Crystal & Space group & Theory & Result \\
\hline
Y3SnSe2 & C2/c & r²SCAN+rVV10 & occupied Se 4p band center relative to the Fermi level -4.87 eV \\
bismuth aluminum chromium oxide BiAlCrO6 & P42nm & r²SCAN & in-plane (ab) hole effective mass 6.7 m0 \\